1. ordered CuInTe1.5S0.5(110) slab (C2): r2SCAN+rVV10 surface energy γ 0.5 J/m^2
2. chalcopyrite copper gallium telluride(110) slab: DFT-r2SCAN surface energy γ 0.4 J/m^2
3. zirconium gallium nitride Zr2GaN (P6_3/mmc), (10-11) face: DFT-r2SCAN surface energy γ 1.7 J/m^2
4. iridium silicide Ir3Si2 (P-3m1), (01-11) face: DFT-r2SCAN surface energy γ 2.1 J/m^2
5. scandium cobalt silicide ScCo3Si2 (P6/mmm), (20-21) face, spin-paired calculation: DFT-r2SCAN surface energy γ 2.3 J/m^2
6. intermetallic W5Pt3(110) slab (Cmmm): DFT-r2SCAN surface energy γ 2.9 J/m^2
7. Ti2V4O9 (P-3c1), (0001) surface: r2SCAN+U+rVV10 surface energy γ 1.8 J/m^2
8. ordered MgSn0.4375Ge0.5Si0.0625P2(103) slab (I-4): DFT-r2SCAN (remark: may be polar) surface energy γ 0.9 J/m^2
9. ordered GaSb0.125As0.875(111) slab (F-43m): DFT-r2SCAN (remark: may be polar) surface energy γ 1.0 J/m^2
10. ordered TiGe0.5Si1.5(001) slab (Pmmn): DFT-r2SCAN surface energy γ 1.4 J/m^2
11. manganese palladium phosphide MnPd7P2 (I4/mmm), (103) face: DFT-r2SCAN surface energy γ 1.3 J/m^2
12. neodymium samarium telluride NdSmTe3 (Pnma), (013) face: r2SCAN+rVV10 surface energy γ 0.6 J/m^2
13. Cu8Mg4Ge4PTe15(100) slab (Cm): DFT-r2SCAN surface energy γ 0.4 J/m^2
14. HfSn15H64 (P1), (001) surface: r2SCAN+rVV10 surface energy γ 0.1 J/m^2
15. ordered HgTe0.25Se0.75(110) slab (Pmn2_1): DFT-r2SCAN (remark: perhaps lowered by a distortion) surface energy γ 0.1 J/m^2
16. intermetallic Pt3Be2(21-32) slab (P-3m1): DFT-r2SCAN surface energy γ 2.3 J/m^2
17. epsilon-niobium nitride(20-21) slab: DFT-r2SCAN surface energy γ 1.7 J/m^2
18. vanadium osmium silicide V6OsSi (Pm-3), (201) face: DFT-r2SCAN surface energy γ 3.0 J/m^2
19. alpha-CuV2O6 (P-1), (100) surface: r2SCAN+U+rVV10 surface energy γ 0.8 J/m^2
20. Ba3MgRu2O9 (P63/mmc), (11-26) surface: DFT-r2SCAN surface energy γ 1.2 J/m^2
21. lithium scandium oxide LiSc2O3 (Immm), (010) face: r2SCAN+rVV10 surface energy γ 1.3 J/m^2
22. zirconium oxide Zr4O (R-3), (0001) face: DFT-PBEsol surface energy γ 1.8 J/m^2
23. Zr24P8H(10-1) slab (P2): r2SCAN+rVV10 surface energy γ 2.0 J/m^2
24. TaNb7 (I4/mmm), (103) surface: DFT-r2SCAN surface energy γ 2.6 J/m^2
25. Si2BP(211) slab (I2_12_12_1): DFT-r2SCAN surface energy γ 1.6 J/m^2
26. intermetallic Cu3Au4In(001) slab (I4/mmm): DFT-r2SCAN surface energy γ 1.0 J/m^2
27. BiTiNbO6 (Pna21), (010) surface: DFT-r2SCAN surface energy γ 0.8 J/m^2
28. TlCu3S3 (Pm-3n), (221) surface: DFT-r2SCAN surface energy γ 0.4 J/m^2
29. intermetallic La3In2(001) slab (Immm): DFT-r2SCAN surface energy γ 0.8 J/m^2
30. Ca6GeO8(311) slab (Fm-3m): DFT-r2SCAN surface energy γ 1.3 J/m^2
31. intermetallic Cu7Au5(001) slab (C2/m): DFT-r2SCAN surface energy γ 1.2 J/m^2
32. scandium nitride Sc2N (Fd-3m), (311) face: DFT-r2SCAN surface energy γ 1.7 J/m^2